Simulation summary

Calculations on interstitial Mg in amorphous Si3N4 (mean over sites, Fermi level at the valence band's top, against hcp Mg) with DFT (r2SCAN) (remark: the same calculation in HSE06 failed its lab check in oxides; a learned potential made the glass) yield a formation energy in charge state +2 of -2.18 eV, a formation energy in charge state +1 of -0.62 eV and a formation energy in charge state 0 of 1.24 eV.

Calculations on H on O's site in amorphous ZnSnO3 (mean over sites, Fermi level at the valence band's top, against H2 molecules and O2 molecules) with DFT (r2SCAN) (remark: the same calculation in HSE06 failed its lab check; a learned potential made the glass; only 2 of 6 sites gave a value) yield a formation energy in charge state 0 of 4.32 eV.